compound	space group	case	functional	remark	E<sub>form</sub> [eV/atom]	experiment
AgCu<sub>3</sub>Au<sub>3</sub>In	P3m1, No. 156	m/n superlattice, m = 2, n = 2	PET-MAD-S 1.6 (machine-learned potential)	-	0.01	-
NbVC<sub>2</sub>	Pmmn, No. 59	m/n superlattice, m = 4, n = 4	HSE06	-	-0.56	-
CaCdSi<sub>2</sub>O<sub>6</sub>	P4/mmm, No. 123	m/n superlattice, m = 2, n = 2	MACE-MPA-0 (machine-learned potential)	-	-2.44	-
AgRuRh<sub>2</sub>Co<sub>2</sub>	Pmm2, No. 25	m/n superlattice, m = 1, n = 1	TM	doubtful: it includes the strain energy of another functional's geometry	0.26	-
CoNiCu2	Imm2	-	LDA	doubtful: it includes the strain energy of another functional's geometry	0.13	-
Ca2Pd2Al2SiGe	Pm	1 + 1 superlattice	r2SCAN	-	-0.64	-
ScInNb<sub>2</sub>O<sub>8</sub>	P2, No. 3	m/n superlattice, m = 1, n = 1	r2SCAN	-	-2.87	-
CoCuAuNi<sub>2</sub>	P4mm, No. 99	m/n superlattice, m = 1, n = 1	r2SCAN	-	0.13	-
Sr<sub>2</sub>VO<sub>3</sub>	P-3m1, No. 164	-	r2SCAN+D3(BJ)	not the ground state; doubtful: it includes the strain energy of another functional's geometry	-2.67	-
NbIr<sub>3</sub>	P6<sub>3</sub>/mmc, No. 194	-	r2SCAN	-	-0.69	-
Ba<sub>2</sub>SnPbO<sub>6</sub>	P4/mmm, No. 123	m/n superlattice, m = 1, n = 1	r2SCAN	-	-2.17	-
Y6HfTiO2	P4/mmm	1 + 1 superlattice	MACE-MPA-0 (machine-learned potential)	-	-1.10	-
ZnCN<sub>2</sub>	R-3m, No. 166	-	RPA@r2SCAN	-	-0.01	-
Ca<sub>2</sub>La<sub>2</sub>Zn<sub>2</sub>Al	R3m, No. 160	m/n superlattice, m = 4, n = 4	PET-OMat-S (machine-learned potential)	-	-0.19	-
TiMoS2TeSe	P3m1	2 + 2 superlattice	rVV10	-	-0.82	-
VPdPt<sub>4</sub>	C2/m, No. 12	-	r2SCAN	-	-0.32	-
Sc<sub>4</sub>ZrTiO<sub>2</sub>	P-6m2, No. 187	m/n superlattice, m = 1, n = 1	SevenNet-l3i5 (machine-learned potential)	doubtful: it relaxed to a cell whose proportions differ from the given one's by over 8%	-1.25	-
Co<sub>4</sub>LiGaGe<sub>2</sub>	P4/nmm, No. 129	m/n superlattice, m = 2, n = 2	PBEsol	-	-0.28	-
HfTaCr4	F-43m	-	TM	doubtful: it includes the strain energy of another functional's geometry	-0.09	-
AgIn<sub>2</sub>	P6<sub>3</sub>/mmc, No. 194	-	PET-OMAD-S (machine-learned potential)	-	0.02	-
Mo<sub>2</sub>RhCo	I4/mmm, No. 139	-	r2SCAN+rVV10	-	0.01	-
SnPbSb<sub>2</sub>O<sub>4</sub>ICl	Cm, No. 8	m/n superlattice, m = 2, n = 2	r2SCAN	-	-1.29	-
Al<sub>3</sub>SbTe<sub>2</sub>	I4/mmm, No. 139	-	BLYP	doubtful: it includes the strain energy of another functional's geometry	-0.18	-
WV<sub>2</sub>Re<sub>2</sub>Al	Imm2, No. 44	m/n superlattice, m = 1, n = 1	PBEsol	-	-0.06	-
Al<sub>2</sub>PBi	R-3m, No. 166	-	HSE06	doubtful: it includes the strain energy of another functional's geometry	-0.09	-
MnAg<sub>4</sub>ZnAl<sub>2</sub>	P4/mmm, No. 123	-	vdW-DF-cx	doubtful: it includes the strain energy of another functional's geometry	-0.02	-
chalcopyrite CuGaTe<sub>2</sub>	-	-	LDA	doubtful: it includes the strain energy of another functional's geometry	-0.14	formation enthalpy -168.2 kJ/mol
SrMg<sub>2</sub>InO	P4/mmm, No. 123	-	RPA@r2SCAN	-	-1.07	-
Fe3CuSb4Te4	Pm	-	r2SCAN	not the ground state	0.12	-
LaNi	P6<sub>3</sub>/mmc, No. 194	-	PBEsol	-	-0.26	LaNi (Cmcm): formation enthalpy -49.6 kJ/mol (298 K, high temperature calorimetry)
CrWNi<sub>6</sub>	P4/mmm, No. 123	m/n superlattice, m = 1, n = 1	GAM	-	0.14	-
Sc<sub>4</sub>Hf<sub>2</sub>TlIn	P4/mmm, No. 123	m/n superlattice, m = 1, n = 1	TPSS	doubtful: it includes the strain energy of another functional's geometry	-0.19	-